Compound	Symmetry	Method	Average volume per atom [A^3/atom]
monoclinic Pt$_3$Pd$_2$Fe$_4$	C2/m	r2SCAN meta-GGA	14.1
tetragonal GdTl$_2$NaF$_6$	I4/m	r2SCAN meta-GGA	17.4
MgCd2RuO6	P21/c	r2SCAN meta-GGA	11.2
orthorhombic RuPd$_2$Te$_6$	Pnnm	r²SCAN+rVV10	24.3
monoclinic CsCuS$_2$O$_8$	C2/m	r2SCAN meta-GGA	14.8
orthorhombic In$_5$HfSc$_6$	Immm	r2SCAN meta-GGA	22.5
CuGe3P4	Pmn21	r2SCAN meta-GGA	19.5
orthorhombic GaCl$_2$F	Pnna	r²SCAN+rVV10	24.0
triclinic CaCo$_2$P$_2$O$_8$	P-1	r²SCAN+U	12.8
hexagonal AlCoTi	P-62m	r2SCAN meta-GGA	13.7
Ba2Pt4Ga3Al	P-4m2	r2SCAN meta-GGA	21.0
C15H22O	P21	r²SCAN+rVV10	8.0
cubic InZnPdZr	F-43m	r2SCAN meta-GGA	17.8
rhombohedral RuNaCl$_6$	R-3m	r²SCAN+rVV10	27.8
tetragonal Ta$_4$SiB	P4/mcc	r2SCAN meta-GGA	14.8
CrFeCoGe	Imm2	r2SCAN meta-GGA	11.8